* Al3AgNi2 [P4/mmm, tetragonal]: MACE-MPA-0 (machine-learned potential) elastic modulus C44 48.32 GPa, VRH Poisson's ratio 0.329, longitudinal sound speed in the polycrystalline material 5.493 km/s, transverse sound velocity vt of the polycrystalline aggregate 2.772 km/s, elastic Debye temperature θD 389.1 K